We ran r2SCAN with half a core hole on an O atom (neighbours Zn at 1.89 Å (which has 3 O), Zn at 2.07 Å (4 O), In at 2.17 Å (6 O), In at 2.26 Å (5 O); 2.56 Å from the defect) at an O vacancy (charge +2; the missing O was bonded to 1 In and 3 Zn; nearest metals Zn at 2.2 Å, Zn at 2.2 Å, In at 2.6 Å, Zn at 2.6 Å and Zn at 3.5 Å) in amorphous In-Zn mixed oxide with a molar In-to-Zn ratio of 1:3 (broadening = 1 eV, energy calibrated to expt. ZnO peak) (remark: such values missed their lab check; a learned potential made the glass) and found that its onset energy of the oxygen K-edge NEXAFS spectrum at the 0.25 Mb level is 531.47 eV, its O K-edge absorption centroid position in the 528–548 eV window is 538.42 eV, its energy of the 1st of 3 peaks in the oxygen K-edge X-ray absorption spectrum is 534.1 eV, its energy of the 2nd of 3 peaks in the O K-edge XANES is 537.8 eV and its O K-edge XANES peak position (peak 3 of 3) is 543.6 eV.
We ran HSE06 ΔSCF on r2SCAN+rVV10 geometries on an In atom (in C2H6In; bonded to 2 C, and to 2 O of the surface) of the adsorbed product of the step O-H* + InMe3 → O-InMe2* + CH4 on (0001) face of low quartz (α-SiO$_{2}$), terminated by geminal silanols at 9.7 per nm² (adsorbate coverage of 0.70 per nm²) (remark: its lab check passed, but had no case like this; its calibration, in a metal, may not carry over; the product may have lower forms) and found that its BE(In 3d5/2) relative to E$_{vac}$ of the surface prior to adsorption (single-line experimental calibration) is 450.54 eV.
We ran r2SCAN+rVV10 on the reaction Si-CH3 + HBr → Si-Br + CH4 of one molecule with one Si-CH3 bond in organosilicate glass (SiCOH) with one methyl group to three Si (modelled as Si30C10O55H30) (at one 1.84 Å bond picked for a low product, with the attacked Si bonded to 3 O and 1 C, and the leaving C to 3 H and 1 Si at angles of 111°, 111° and 111° to the bond, before the molecule comes) (remark: the glass is a bond-switching model) and found that its Bader atomic charge Q of the attacked silicon centre is 3.16 e and its Bader charge q(C) of the leaving atom is -0.76 e.
We ran ωB97M-V/SMD//B3LYP-D4 on the wet-etch step in which aqueous H$_{2}$O$_{2}$ breaks the Y-O bond of the Y$_{2}$O$_{3}$ cluster model Y(OH)$_{2}$(H$_{2}$O)-OY(OH)$_{2}$(H$_{2}$O) while keeping its own O-O bond (with 3 extra explicit water molecules and 1 M etchant, route where the new group first attaches to the metal) (remark: this method missed its lab check; the metal has fewer neighbors than in many solids, so may react far more easily than its film; the metal may hold too few waters; ωB97M-V's barriers on metals are below measured ones; forms with a further bridge, which can be much lower, were left out) and found that its gas-phase electronic component of the free-energy barrier at 25 °C is 41.1 kJ mol⁻¹, its solvation part of ΔG$_{act}$ (continuum model, T = 25 °C) is -4.5 kJ mol⁻¹, its ZPE part of the Gibbs barrier (25 °C) is 2.4 kJ mol⁻¹, its thermal enthalpy part of the Gibbs energy barrier at 25 °C is -6.3 kJ mol⁻¹ and its entropic contribution (−TΔS‡) to the Gibbs free energy of activation at 25 °C is 15.6 kJ mol⁻¹.
When the zirconium–oxygen complex (Zr$_{\mathrm{In}}$–O$_{\mathrm{i}}$) in bixbyite indium sesquioxide (charge -1, C1 symmetry, local vibrational mode: the 4th highest of 5, mostly of atoms other than the defect's O) is calculated with r2SCAN (remark: its lab check passed, but had no case like this; may lie within the host's longitudinal optical band), the harmonic wavenumber is 649 cm-1 and the harmonic wavenumber after ¹⁶O → ¹⁸O isotopic substitution of the defect's oxygen is 646 cm-1.
We ran r2SCAN on a Ge vacancy near the SiO$_{2}$/Ge(001) interface (7.7 Å deep on the Ge side of interface 1, 4 Ge bonds at the site) (remark: one site in one model; one charge is only metastable; not converged with the cell's size; the same calculation in HSE06 missed its lab check) and found that its ε(+1/0) − E$_{VBM}$, Ge is -0.45 eV, its ε(0/-1) − E$_{VBM}$, Ge is -0.18 eV, its ε(-1/-2) − E$_{VBM}$, Ge is -0.02 eV, its ε(-2/-3) − E$_{VBM}$, Ge is 0.52 eV and its ε(-3/-4) − E$_{VBM}$, Ge is 0.78 eV.
When hydrogen interstitial in the subsurface region of Mo(100) (weakest-bound H at 15.1 atoms/nm² (12/cell), most stable site at 2.15–4.3 Å depth, others still adsorbed) is calculated with RPBE on rescaled rev-vdW-DF2 geometries (remark: the same calculation in rev-vdW-DF2 missed its lab check on pure metals), the ΔE relative to on-surface H is 1.06 eV.
We ran rev-vdW-DF2 on the reaction Ti(CH3)Cl3* → Ti(CH3)Cl2* + Cl* on Al-terminated γ-TiAl(110) precovered with 19.0 Ti per nm² (surface cell area 1.37 nm²) (remark: the surface itself rearranges; the layer rearranges into a lower form than its reference) and found that its stretched Ti-Cl bond length in the TS geometry (bond breaking) is 3.85 Å, its magnitude of the imaginary frequency at the transition state in the rigid-slab approximation is 33 cm-1 and its ΔZPE‡ (forward) is 0.00 eV.
When indium(III) arsenide (F-43m) ([111] tensile test at a constant confining pressure of 4 GPa, other stresses relaxed, stress and strain measured from the hydrostatically compressed state) is calculated with r2SCAN, the dilatation at 1% applied strain in tension is 0.5 %, the dilatation at 2.5% applied strain in tension is 1.1 %, the dilatation at 5% applied strain in tension is 2.4 %, the dilatation at 7.5% applied strain in tension is 3.6 %, the dilatation at 10% applied strain in tension is 5.0 % and the dilatation at 12.5% applied strain in tension is 6.5 %.
We ran r2SCAN ΔSCF on the scandium–hydrogen complex (Sc$_{\mathrm{Ga}}$–H$_{\mathrm{i}}$) in α-gallium(III) nitride (charge -1, atom: Ga with 1 H at 1.85 Å and 4 N at 1.95 to 2.02 Å, 1.9 Å from the defect) (remark: such values missed their lab check, which had only other elements) and found that its Ga 2p core-electron binding energy shift (ΔCEBE) relative to the pristine lattice is -0.71 eV, its initial-state component of the gallium 2p XPS chemical shift, referenced to the defect-free host is -0.68 eV and its screening contribution to the Ga 2p binding-energy shift with respect to the pristine crystal is -0.03 eV.
When CC(CF3)O adsorbed on Rh(100) is calculated with r2SCAN+rVV10//rev-vdW-DF2 (remark: the same calculation in rev-vdW-DF2 missed its lab check), the formation energy referenced to gas-phase CH$_{4}$, H$_{2}$O, HF and H$_{2}$ is 5.19 eV.
When an O vacancy near the interface of amorphous ZrO2 on amorphous Al2O3 (5.2 Å into the amorphous Al2O3 from interface 1, total charge 0, reaction: the O vacancy + H2 → 2 H on its cations) is calculated with HSE06 (remark: one path at one site in one model; not checked against measurements), the ΔE$_{IS}$ vs. neutral site + H$_{2}$(g) is 0.76 eV, the ΔE$_{TS}$ vs. neutral site + H$_{2}$(g) is 1.31 eV and the ΔE$_{FS}$ vs. neutral site + H$_{2}$(g) is -0.79 eV.
We ran PBEsol on amorphous-phase Mo$_{72}$Si$_{18}$N$_{10}$ (quenched from the melt) (remark: a learned potential made the glass) and found that its typical d$_{NN}$(N–N) is 3.37 Å, its typical N→Si NN distance is 3.18 Å, its typical N→Mo NN distance is 2.03 Å, its typical d$_{NN}$(Si–Si) is 2.84 Å, its typical Si→Mo NN distance is 2.46 Å and its typical d$_{NN}$(Mo–Mo) is 2.60 Å.
We ran r2SCAN + T-matrix and Boltzmann transport on W on C's site in C (Fd-3m) (charge -1, 1 unpaired electron, no free-carrier scattering, 1e20 defects/cm³) (remark: this method missed its lab check on dopants that give free carriers; leaves out scattering by the defect's spin or reorientation; rough, as its electronic state depends on the k-points; the force constants are rough) and found that its lattice thermal conductivity (LTC) at T = 200 K is 413 W/(m K), its lattice thermal conductivity (LTC) at T = 400 K is 376 W/(m K) and its lattice thermal conductivity (LTC) at T = 600 K is 357 W/(m K).
We ran r2SCAN on HSE06 geometries on N on O's site next to Si on Al's site in alpha-Al2O3 (R-3c) (charge -1, spin 1/2, about C1 symmetry, nucleus: O with 3 Al at 1.77 to 1.89 Å, 2.49 Å from the atom with the most spin) (remark: this charge is never the stable one; in a test radical the isotropic part was over 25% off the all-electron value) and found that its a$_{iso}$(¹⁷O) is -107 MHz and its electron–nuclear dipolar coupling constant T for ¹⁷O (A∥ = A$_{iso}$ + 2T) is -12.7 MHz.
When the fluorine–titanium complex (F$_{\mathrm{O}}$–Ti$_{\mathrm{Hf}}$) in monoclinic hafnium dioxide (3-fold Hf-coordinated O site, mean distance 2.08 Å, total magnetic moment 0 μB for q = +1 and 1 μB for q = 0, metastable configuration for q = 0) is calculated with HSE06, the (+/0) level relative to the valence band maximum is 3.35 eV and the donor ionization energy (+/0) is 2.37 eV.
We ran r2SCAN on diffusion of the interstitial B along the Σ11 (113)[1-10] symmetric tilt grain boundary in fluorite NiSi2 (remark: not checked against measurements; a path might leave an antisite behind; some host atoms leave their sites in the lowest form) and found that its migration barrier E$_{m}$, [1-10] direction is 1.53 eV, its minimum migration barrier over directions, relative to the bulk value is 1.37 eV and its migration barrier in the easiest direction minus the bulk's, plus the segregation energy is -1.90 eV.
We ran r2SCAN on Zn$_{2}$SnO$_{4}$ (P$_{4122}$) with 12.5% of the Zn sites occupied by Ga (3.1×10²¹ cm⁻³) (periodic supercell, dopant charge state q = 0, site next to 6 O, undoped r2SCAN cell parameters, site point group 2, SOC not included) (remark: not checked against measurements; another form is close in energy, and other methods may prefer it) and found that its band velocity at the Fermi surface normalized to the undoped band's (corrected for the dopant array's band folding) is 0.99, its retained spectral weight (unfolded band, Fermi surface) is 98 %, its Ga band character at E$_{F}$ is 3.1 % and its contribution of the replaced host atom to the band at the Fermi surface before doping is 1.9 %.
We ran TASK on interstitial Si near the interface of SiO2 on Si(001) (model 3) (0.2 Å into the amorphous SiO2 from interface 1, bonded to 2 O + 2 Si at charge +2, bonded to 1 O + 2 Si at charge 0) (remark: one site in one model; shallow levels aren't counted) and found that its charge state of lowest formation energy over the whole Si band gap is 0.00 e.
We ran HSE06 on r2SCAN geometries on an O atom (bonded to 3 Ga; 2.80 Å from the defect) at an O vacancy (charge +2; the missing O was bonded to 2 Ga and 1 Zn; nearest metals Ga at 2.0 Å, Zn at 2.2 Å, Ga at 2.2 Å, Ga at 2.9 Å and Ga at 2.9 Å) in a-In–Ga–Zn–O with cation ratio In:Ga:Zn = 1:3:2 (remark: such values missed their lab check; a learned potential made the glass) and found that its ¹⁷O quadrupolar coupling constant C_Q is 5.82 MHz.
We ran PBEsol ΔSCF on r2SCAN+rVV10 geometries on a Co atom (in C11H10Co2O5; bonded to 4 C and Co, and to Ir of the surface) of the adsorbed product of the step CCTBA → CO* + C11H10Co2O5* (CCTBA dissociates at its Co-C bond) on uncovered (111) face of iridium (adsorbate coverage of 0.98 per nm²) (remark: its lab check passed, but had no case like this; its calibration, in a metal, may not carry over; the product may have lower forms; less sure for a transition metal in a compound) and found that its E$_{B}$(Co 2p3/2) (E$_{F}$ = 0, calibrated to one experimental line) is 778.68 eV.
We ran r2SCAN with HSE06 band edges + a polaron self-interaction correction on lithium substituting for zirconium in zirconium orthosilicate (I4$_{1}$/amd) (under the most favourable growth conditions for the dopant, Δμ_Li = -3.11 eV and Δμ_Zr = -9.26 eV relative to the elemental phases) (remark: not checked against measurements) and found that its energy of formation for net charge -2 with the electron chemical potential at the VBM is 9.73 eV.
When the gallium–gallium complex (Ga$_{\mathrm{Ti}}$–Ga$_{\mathrm{Ti}}$) in rutile titania (P4$_{2}$/mnm) (charge state -1, total spin 1/2, approximate point group C2) is calculated with HSE06 (remark: this charge is never the stable one), the combined contribution of all gallium atoms to the net spin magnetisation is -0.01 electrons, the combined contribution of all oxygen atoms to the net spin magnetisation is 1.04 electrons and the combined contribution of all titanium atoms to the net spin magnetisation is -0.03 electrons.
We ran rev-vdW-DF2//r2SCAN+rVV10 on the reaction HBr(g) → Br(surface) + 1/2 H2(g) on Br-covered GaAs(110) at a coverage of 8.9 Br atoms/nm², starting from the clean surface (1.35 nm² surface cell) (remark: r2SCAN+rVV10 missed its lab check on metals; a rebuilt layer, which a real surface needn't reach) and found that its mean ΔE$_{rxn}$ from zero up to this coverage is -0.94 eV.